First-principles data

When a Pt_i center in zircon-type hafnium(IV) silicate is calculated with DD-RSH-CAM (remark: a lower state may be missing; this method missed its lab check on levels), the luminescence band width at 300 K for capture of an electron by the defect with charge +1 is 0.85 eV.

We ran r2SCAN+rVV10 on Bi6 cluster adsorbed on clean MgO(100) (lowest heaped or upright form) and found that its shortest Bi-Bi distance in the cluster is 3.00 Å, its shortest distance to a surface O atom is 3.20 Å, its overall charge state of the cluster from Bader charge analysis is -0.06 e, its cluster-projected net spin moment, Hirshfeld scheme is 0.0 Bohr magnetons and its energy to detach the cluster from the support with its shape held frozen (positive if bound) is 1.16 eV.

When the reaction CdI* + F* → Cd vacancy + CdFI(g) at a top Cd atom (originally bonded to 7 F) on (111) CdF2 (1.50 nm² cell) is calculated with r2SCAN+rVV10 (remark: not checked against measurements), the etch product desorption energy is 4.72 eV.

When a short-circuited W(110)/Hf0.5Zr0.5O2(001)/W(110) capacitor with a polar Pca2_1 film (8 cation planes thick, ordered alloy, bcc W strained to fit the film, abrupt single-domain model, polarization counted from cubic fluorite, with Mo in place of the metal of the electrode's first plane at its top interface, polarized toward the top interface, planes counted from the interface that the polarization points away from) is calculated with r2SCAN+rVV10 (remark: not checked against measurements), the out-of-plane polar shift between the cation and anion sublattices at cation layer 2 is 0.28 Å, the out-of-plane polar shift between the cation and anion sublattices at cation layer 3 is 0.29 Å, the out-of-plane polar shift between the cation and anion sublattices at cation layer 4 is 0.29 Å, the out-of-plane polar shift between the cation and anion sublattices at cation layer 5 is 0.30 Å, the out-of-plane polar shift between the cation and anion sublattices at cation layer 6 is 0.30 Å and the out-of-plane polar shift between the cation and anion sublattices at cation layer 7 is 0.30 Å.

We ran harmonic transition-state theory on optB88-vdW//rev-vdW-DF2 on the reaction Co(tmeda)Cl2* → CoCl2* + tmeda* on Si-terminated CoSi2(111) precovered with 5.4 CH3 per nm² (1.49 nm² cell, tmeda: tetramethylethylenediamine) (remark: the same calculation in rev-vdW-DF2 missed its lab check on clean surfaces' barriers; the surface itself rearranges; DFT didn't follow the whole path; may be too fast, as any rise to the separated fragments isn't counted) and found that its log10(k1/s⁻¹), forward step, T = 200 °C is 1.4, its log10(k1/s⁻¹), forward step, T = 300 °C is 3.3 and its log10(k1/s⁻¹), forward step, T = 400 °C is 4.7.

When a shorted capacitor of polar (Pca21) Hf0.5Zr0.5O2 (001) between RuAl(110) electrodes (8 cation planes thick, ordered alloy, CsCl-type RuAl strained to fit the film, abrupt single-domain model, polarization counted from cubic fluorite, with 1/2 O added for each outermost cation at its top interface, polarized away from the top interface) is calculated with PBEsol on r2SCAN+rVV10 geometries (remark: not checked against measurements), the out-of-plane electric field in the film (negative when opposite to the polarization) is 0.3 MV/cm.

When a Si vacancy with added 3 H near the interface of pseudomorphic Si0.75Ge0.25 on Si(001) (3.4 Å into the Si0.75Ge0.25 from interface 1) is calculated with DFT (r2SCAN) (remark: one site in one model; a nearby site is lower; a lower state of another sort isn't counted; not checked against measurements), the binding energy (positive if bound) relative to 3 separate atoms of interstitial H 8.3 Å into the Si0.75Ge0.25 (Fermi level at the VBM of Si0.75Ge0.25) is 5.74 eV.

We ran PBEsol on HSE06+D3(BJ) geometries on an O dangling bond (backed by two Al) (charge -1; 1.5 Å into the amorphous Al2O3 from the interface; nearest its centre are O at 0.0 Å, Al at 1.7 Å and Al at 1.7 Å) in a stack of amorphous Al2O3 on monolayer WSe2 (remark: atoms' shifts narrowly missed their lab check; one small model of the interface) and found that its defect-induced O 1s BE shift without final-state effects (one atom 2.9 Å from the defect center, lower signed value of the 2 site types there) is -0.66 eV, its defect-induced O 1s core-level binding energy shift (initial-state approximation, mean of 2 atoms at 2.9 Å from the defect centre, higher-valued of 2 groups there) is -0.57 eV, its initial-state Al 2p binding energy shift due to the defect, for a single atom 3.0 Å from the defect centre is -0.37 eV, its initial-state O 1s binding energy shift due to the defect, for a single atom 3.0 Å from the defect centre is -0.56 eV, its initial-state O 1s binding energy shift due to the defect, for a single atom 3.1 Å from the defect centre is -0.41 eV and its initial-state Al 2p binding energy shift due to the defect, for a single atom 3.2 Å from the defect centre is -0.40 eV.

We ran r2SCAN-D4/SMD//B3LYP-D4 with no outer waters on the formation of [Ce(C6H5O3)(H2O)6]²⁺ and 2 H2O from [Ce(H2O)8]³⁺ and C6H5O3⁻ in aqueous solution (ligand, in any protonation state: maltolate) (remark: the same calculation in ωB97M-V/SMD missed its lab check; the method's mean absolute error on like measurements is 10.1 log units; Ce's f orbital was held fixed, which can move it by several kJ/mol) and found that its log stability constant (log₁₀ K) at 25 °C is 15.1.

We ran DFT (r2SCAN) on the O_i–Be_Si center in 4H-carborundum (in its lowest form at each charge) (remark: not checked against measurements) and found that its relaxation volume in charge state -1 with the Fermi level at the valence band maximum is 8.4 Å^3, its relaxation volume of the defect with charge -1, electron chemical potential at the CBM is 8.0 Å^3, its dE_f/dε_∥ ((001) biaxial strain, tension positive, charge state -1, EF = E_VBM) is -176 meV/%, its strain sensitivity of the defect formation energy under [100] uniaxial tensile stress, signed minimum over orientations (q = -1, Fermi level at VBM) is -106 meV/% and its max. dE_f/dε over orientations (uniaxial stress ∥ [100], tensile ε > 0, q = -1, EF = E_VBM) is 1 meV/%.

When an O atom (bonded to 2 In and 2 Zn; 3.38 Å from the defect) at an O vacancy holding two H (charge 0; as two H on metals; the missing O was bonded to 3 In and 1 Zn; nearest metals In at 2.0 Å, Zn at 2.1 Å, In at 2.2 Å, In at 2.3 Å and Zn at 3.6 Å) in amorphous InGaZnO_x (In/Ga/Zn molar ratio 2/1/2) is calculated with DFT (r2SCAN) (remark: not checked against measurements; a learned potential made the glass; with the core hole its sign may differ), the initial-state O 1s core-level binding energy shift relative to the O average in the defect-free film is 0.06 eV and the initial-state chemical shift of the O 1s XPS binding energy from the same atom's defect-free value is -0.17 eV.

We ran RPBE on rescaled r2SCAN geometries on the Mg-N pair (Mg on Mo's site and interstitial N) in Mo in Im-3m (108-site supercell) (remark: not checked against measurements; the interaction reaches far, so further shells and periodic images may matter) and found that its binding energy (most stable structure identified, positive for attraction and negative for repulsion) is 0.550 eV.

When cleavage through a sheet of interstitial H in the (100) plane of TiN in Fm-3m (2.79 H per nm² or 1 per 4 primitive cells of the plane, neutral cell, cut between atomic planes 2.12 Å apart, with Ti and N outermost on both sides) is calculated with DFT (r2SCAN), the decohesion stress at 2.2 Å opening without atomic relaxation is 2.82 GPa.

We ran r2SCAN+rVV10 on SiO2(101)-supported Zn_2 (α-cristobalite phase, 2.4 –OSiMe3 and 2.4 –OH per nm² of surface) (lowest form found, unreacted with the surface) (remark: this method missed its lab check; may include a change of the surface itself; an atom lies within the surface; the flat form isn't level) and found that its per-atom energy with the bulk metal as zero is 1.45 eV and its cluster binding energy per atom with respect to atoms in vacuum (> 0 if bound) is 0.24 eV.

When a C atom (in C4H10AlO; bonded to 3 H and C; 3.2 Å above the adsorbate-free surface's top heavy atom) of reacted AlMe2(OiPr) (split into C4H10AlO (on Ga and O) and CH3 (on Ga)) on adsorbate-free β-Ga2O3(010) (coverage 0.73 per nm²) is calculated with HSE06 ΔSCF on r2SCAN+rVV10 geometries (remark: not checked against measurements; the surface is metastable, as it has a lower form; other products may be lower), the C 1s core-level shift with respect to C bound to 3 H and one C in gas-phase dimethylaluminum isopropoxide (DMAI) is -0.36 eV.

We ran DFT (r2SCAN) on an O atom (bonded to 2 In and 1 Ga; 3.97 Å from the defect) at interstitial H (charge +1; as a hydroxyl; nearest metals Zn at 2.3 Å, Zn at 2.4 Å, Ga at 2.8 Å, Zn at 3.1 Å and Ga at 3.2 Å) in amorphous InGaZnO_x (In/Ga/Zn molar ratio 1/1/2) (remark: such values missed their lab check; a learned potential made the glass) and found that its ¹⁷O quadrupole coupling constant (C_Q) is 5.13 MHz and its EFG asymmetry parameter η is 0.46.